First-principles data

Calculations on interfacial germanium impurity on silicon lattice sites, ZrSi2(010) on Si(001) (1.69×10¹⁴ per cm²) with DFT-r2SCAN (remark: the contact is strongly strained; an idealized interface; this method failed its lab check) yield an energy relative to the main interface site (in place of Si, in the interior of Si) of 0.04 eV, an energy relative to the main interface site (in place of Si, in the seventh atomic layer of Si) of 0.04 eV, an energy relative to the main interface site (in place of Si, in the third atomic layer of Si) of 0.05 eV, an energy relative to the main interface site (in place of Si, in the second atomic layer of Si) of 0.08 eV, an energy relative to the main interface site (in place of Si, in the first atomic layer of Si) of 0.18 eV and an energy relative to the main interface site (in place of Si, in the second atomic layer of ZrSi2) of 0.00 eV.
Calculations on Ni substituting for Ti at the C49-TiSi2(131)/Si(111) interface (1.3×10¹⁴ per cm²) with DFT-HSE06 (remark: another sort of site lies lower; a nearly equal site gives another shift; an idealized interface; the same calculation in r2SCAN failed its lab check) yield an energy relative to the main interface site (as an interstitial, in the interface) of -0.72 eV, an energy relative to the main interface site (in place of Ti, in the first atomic layer of C49-TiSi2) of 0.00 eV and an energy relative to the main interface site (in place of Ti, in the interior of C49-TiSi2) of 1.27 eV.
Calculations on Cu as an interstitial at the interface of In0.5Ga0.5As on InP(001) (1.43×10¹⁴ per cm²) with DFT-HSE06 yield an energy relative to the main interface site (as an interstitial, in the interior of InP) of 0.02 eV, an energy relative to the main interface site (as an interstitial, in the interface) of -0.05 eV and an energy relative to the main interface site (as an interstitial, in the interior of In0.5Ga0.5As) of -0.11 eV.
Calculations on Ga in place of In at the interface of Au(001) on InP(001) (1.43×10¹⁴ per cm²) with DFT-r2SCAN (remark: an idealized interface; this method failed its lab check on Si and Ge) yield an energy relative to the main interface site (in place of In, in the interior of InP) of 0.01 eV, an energy relative to the main interface site (in place of In, in the seventh atomic layer of InP) of 0.01 eV, an energy relative to the main interface site (in place of In, in the third atomic layer of InP) of 0.00 eV and an energy relative to the main interface site (in place of In, in the first atomic layer of InP) of 0.32 eV.
Calculations on N substituting for Si at the type-A NiSi2(111)/Si(111) interface (1.95×10¹⁴ per cm²) with DFT-r2SCAN (remark: another sort of site lies lower; an idealized interface; this method failed its lab check) yield an energy relative to the main interface site (as an interstitial, in the interface) of -0.34 eV, an energy relative to the main interface site (as an interstitial, in the interior of NiSi2) of 0.61 eV, an energy relative to the main interface site (in place of Ni, in the interior of NiSi2) of 0.69 eV and an energy relative to the main interface site (in place of Si, in the interior of NiSi2) of 1.29 eV.
Calculations on substitutional Ga on the Ge or Si site at the SiO2/Si0.75Ge0.25(001) heterointerface (1.66×10¹⁴ per cm²) with DFT-r2SCAN (remark: a nearly equal site gives another shift; energies inside the insulator are largely the cost of charging the slab; an idealized interface; this method failed its lab check) yield an energy relative to the main interface site (in place of Si, in the first atomic layer of Si0.75Ge0.25) of 1.03 eV, an energy relative to the main interface site (in place of Si, in the interior of SiO2) of 4.59 eV and an energy relative to the main interface site (as an interstitial, in the interior of SiO2) of 1.95 eV.
Calculations on interfacial boron impurity on silicon lattice sites, TiSi(111) on Si(001) (1.12×10¹⁴ per cm²) with DFT-HSE06 (remark: an idealized interface; the same calculation in r2SCAN failed its lab check) yield an energy relative to the main interface site (in place of Si, in the interior of Si) of 1.25 eV, an energy relative to the main interface site (in place of Si, in the third atomic layer of Si) of 0.40 eV, an energy relative to the main interface site (in place of Si, in the first atomic layer of TiSi) of 0.00 eV and an energy relative to the main interface site (in place of Si, in the interior of TiSi) of 0.65 eV.
Calculations on fluorine interstitial defect at the interface of SiO2 with silicon (110), graded model (1.59×10¹⁴ per cm²) with DFT-r2SCAN (remark: another sort of site lies lower; a nearly equal site gives another shift; energies inside the insulator are largely the cost of charging the slab; an idealized interface; this method failed its lab check) yield an energy relative to the main interface site (as an interstitial, in the interior of Si) of 1.70 eV, an energy relative to the main interface site (in place of O, in the interface) of -0.44 eV, an energy relative to the main interface site (as an interstitial, in the interface) of 0.00 eV, an energy relative to the main interface site (as an interstitial, in the interior of SiO2) of 2.89 eV and an energy relative to the main interface site (in place of O, in the interior of SiO2) of 1.23 eV.